Simulation summary

According to PBEsol, HfPdCuGa (F-43m, No. 216) has a volume per atom of 15.2 A^3/atom.
At the PET-OMAD-S (machine-learned potential) level, Ag12AlSn3 (P4/mmm, No. 123) shows an elastic stiffness constant C44 of 31.65 GPa and a polycrystalline Poisson's ratio ν (Hill average) of 0.396.
According to N12, a substitutional cadmium impurity at the zinc site in ScCo2ZnGe2 (P-3m1, No. 164) (1 in every 6 substituted) has a density of states N(E) averaged over approximately E_F ± 0.4 eV of 0.695 states/eV per atom.
At the r2SCAN level, Ca4Ag4BiSb3 (Pm, No. 6) shows an avg. distance from Sb to its 9 NNs of 3.088 Å and an avg. distance from Bi to its 9 NNs of 3.134 Å.
At the r2SCAN level, the (110) surface of TiSe (Pnma) (7.5 Å film) shows a surface formation energy of 1.18 J m-2.
According to WC, RuCoCu2Al6 (P3m1, No. 156) has a density of states N(E) averaged over approximately E_F ± 0.2 eV of 0.345 states/eV per atom.
According to PBEsol, a neutral oxygen interstitial in wolframite-type FeVO4 (24-atom cell, chemical potentials of the pure elements) (remark: not the ground state; doubtful: it includes the strain energy of another functional's geometry) has an E_f of 2.20 eV.
According to HSE06, Hf3ZrN3 (R3m, No. 160) has a density of states N(E) averaged over approximately E_F ± 0.4 eV of 0.366 states/eV per atom.
At the PBEsol level, the Fr2TeS2(110) surface (Cmc21, No. 36) (film thickness 6.4 Å) shows an ionization potential of 3.51 eV.
According to HSE06, a slab cut parallel to the (100) plane of MgHfZn (~8 Å thick) has a calculated E_g of 0.00 eV.
At the r2SCAN level, the HgP2(11-20) surface (P63/mmc, No. 194) (film thickness 6.6 Å) (remark: doubtful: it includes the strain energy of another functional's geometry) shows a surface formation energy of 0.53 J m-2.
According to HSE06, the P4N6O(010) surface (Pnnm, No. 58) (film thickness 3.4 Å) has a mean nearest-neighbour (NN) spacing of 1.545 Å, a vertical distance between the film's topmost and bottommost nuclei of 2.117 Å and a minimum distance between any two atoms of 1.495 Å.